Compound & Symmetry & Case & Theory & Remark & Formation energy [eV] \\
\hline
tetragonal RuCu$_2$Al$_3$ & P4/mmm, tetragonal & neutral Al vacancy (VAl) (8-fold site), vs. pure elements, 24 atoms/cell & PET-MAD-S 1.6 (machine-learned potential) & - & 1.24 \\
Ca6GeO8 & Fm-3m & neutral Li interstitial, 30-atom cell, from the pure elements & PET-OMat-S (machine-learned potential) & - & -0.43 \\
triclinic Zr$_3$TiN$_4$ & P$\bar{1}$, triclinic & neutral Ti vacancy (VTi), vs. pure elements, 32 atoms/cell & PET-MAD-S 1.6 (machine-learned potential) & - & 2.58 \\
BaPt2Al2 & P4/nmm & neutral Pt interstitial, 30-atom cell, from the pure elements & HSE06 & doubtful: it includes the strain energy of another functional's geometry & 0.04 \\
cubic V$_6$PtIn & Pm$\bar{3}$, cubic & neutral Pt on the In site (Pt$_{\mathrm{In}}$), vs. pure elements, 32 atoms/cell & PET-OMat-S (machine-learned potential) & - & -2.37 \\
tetragonal Sr$_2$AuSb & P4/mmm, tetragonal & neutral Sr vacancy (VSr), vs. pure elements, 32 atoms/cell & r²SCAN+SOC & doubtful: it includes the strain energy of another functional's geometry & 2.67 \\
monoclinic AgSbO$_3$ & C2/m, monoclinic & neutral Ag on the Sb site (AgSb), vs. pure elements, 30 atoms/cell & HSE06 & doubtful: it includes the strain energy of another functional's geometry & 7.98 \\
hexagonal Zr$_2$NiAsP & P6$_3$/mmc, hexagonal & neutral Ni on the Zr site (NiZr), vs. pure elements, 30 atoms/cell & HSE06 & doubtful: it includes the strain energy of another functional's geometry & 3.32 \\
monoclinic HfTi$_5$C$_3$ & C2/m, monoclinic & neutral C vacancy (VC) (site 1 of 4), vs. pure elements, 36 atoms/cell & HSE06 & doubtful: it includes the strain energy of another functional's geometry & 2.47 \\
monoclinic RbCrSnSe$_4$ & Pm, monoclinic & neutral Se vacancy (VSe) (site 1 of 4), vs. pure elements, 28 atoms/cell & HSE06 & doubtful: it includes the strain energy of another functional's geometry & 1.76 \\
rhombohedral SrRu$_2$IrGa$_4$ & R$\bar{3}$m, rhombohedral & neutral interstitial Sr (Sr$_{\mathrm{i}}$), vs. pure elements, 32 atoms/cell & MS-PBEl & doubtful: it includes the strain energy of another functional's geometry & 4.04 \\
NaSr2LaS4 & P2/m & neutral S vacancy (next to 2 La, 1 Na and 3 Sr), 32-atom cell, from the pure elements & r²SCAN+D4 & - & 5.51 \\
monoclinic AlB$_2$P$_2$As & P2$_1$, monoclinic & neutral P vacancy (VP) (next to 4 B), vs. pure elements, 48 atoms/cell & MACE-MPA-0 (machine-learned potential) & - & 2.60 \\
AcOCl & P4/nmm & neutral Cl vacancy, 24-atom cell, from the pure elements & PBEsol & - & 4.42 \\
tetragonal Ba$_2$CuZnO$_4$ & P4/mmm, tetragonal & neutral H interstitial (H$_{\mathrm{i}}$), vs. pure elements, 32 atoms/cell & r2SCAN & - & 0.50 \\
trigonal Bi$_4$Sb$_2$Se$_3$Te$_6$ & P3m1, trigonal & neutral Se on the Te site (SeTe) (site 3 of 6), vs. pure elements, 60 atoms/cell & SCAN & doubtful: it includes the strain energy of another functional's geometry & -0.11 \\
monoclinic AgGeAsO$_5$ & C2/c, monoclinic & neutral Ge vacancy (VGe), vs. pure elements, 32 atoms/cell & HSE06 & doubtful: it includes the strain energy of another functional's geometry & 8.95 \\
triclinic ScCu$_2$Zn$_{10}$ & P$\bar{1}$, triclinic & neutral B interstitial (B$_{\mathrm{i}}$), vs. pure elements, 26 atoms/cell & r2SCAN & - & 1.57 \\
tetragonal Sc$_3$Ru$_2$Ni & P4/mmm, tetragonal & neutral H interstitial (H$_{\mathrm{i}}$), vs. pure elements, 24 atoms/cell & HSE06 & doubtful: it includes the strain energy of another functional's geometry & -0.79 \\
orthorhombic Au$_3$Zn$_{13}$ & Amm2, orthorhombic & neutral Zn vacancy (VZn) (site 3 of 7), Au-rich limit, 32-atom supercell & HSE06 & doubtful: it includes the strain energy of another functional's geometry & -0.01 \\
MgZr3N & Cmcm & neutral N interstitial, 30-atom cell, from the pure elements & rev-vdW-DF2 & doubtful: it includes the strain energy of another functional's geometry & -3.06 \\
hexagonal HfCu$_2$Al & P6$_3$/mmc, hexagonal & neutral Cu vacancy (VCu), vs. pure elements, 32 atoms/cell & TM & doubtful: it includes the strain energy of another functional's geometry & 1.59 \\
triclinic In$_4$Ga$_4$SSe$_7$ & P1, triclinic & neutral Se vacancy (VSe) (site 7 of 7), vs. pure elements, 32 atoms/cell & PET-OMat-S+D3(BJ) (machine-learned potential) & - & 2.12 \\
MgRh2Si & P4/mmm & neutral Rh-on-Si antisite, 32-atom cell, from the pure elements & r2SCAN & - & 2.42 \\
Y4Au3Zn & P4/mmm & neutral Au vacancy (8-fold site), 32-atom cell, from the pure elements & PET-MAD-S 1.6 (machine-learned potential) & - & 2.17 \\
AuAg12Sn3 & Amm2 & neutral Au-on-Ag antisite (site 1 of 7), 32-atom cell, from the pure elements & HSE06 & doubtful: it includes the strain energy of another functional's geometry & -0.11 \\
tetragonal Rb$_3$PtO$_4$ & I4/mmm, tetragonal & neutral interstitial Rb (Rb$_{\mathrm{i}}$), vs. pure elements, 32 atoms/cell & MACE-MPA-0 (machine-learned potential) & - & 0.14 \\
MnAsSe$_4$ & - & neutral Mn vacancy (VMn) in a sheet, vs. pure elements, 36 atoms/cell & PBEsol & - & 3.82 \\
cubic Cs$_2$SrCdCl$_6$ & Fm$\bar{3}$m, cubic & neutral Cl vacancy (VCl), vs. pure elements, 30 atoms/cell & r²SCAN+D4 & - & 4.15 \\
tetragonal Sc$_3$Co$_2$Ga & P4/mmm, tetragonal & neutral Sc on the Ga site (ScGa), vs. pure elements, 24 atoms/cell & r2SCAN & doubtful & 2.18 \\
orthorhombic SnSi$_7$Ge$_8$ & Amm2, orthorhombic & neutral Si vacancy (VSi) (site 4 of 4), vs. pure elements, 32 atoms/cell & r2SCAN & - & 2.58 \\
FeRh2Pt & P4/mmm & neutral Rh-on-Pt antisite, 32-atom cell, from the pure elements & HSE06 & doubtful: it includes the strain energy of another functional's geometry & 0.44 \\